Calculated properties

Formula, Case, Theory, Remark, "Integrated IR absorption intensity per cell, polarised along the surface normal [km/mol]"
Q³ α-cristobalite SiO2(101) surface (4.9 SiOH nm⁻²), "band of the symmetric C-H stretch of CH3 bonded to N (4 modes per cell) at the reacting site after the step Hf-O-H* + SiH(NMe2)3 → Hf-O-SiH(NMe2)2* + HNMe2 (earlier: HfCl4 binds at O-H and loses Cl as HCl, then H2O replaces the grafted group's Cl with OH, releasing HCl (three times)), simulation cell of 1.6 nm²", r2SCAN+rVV10, not checked against measurements; the product may have lower forms, 90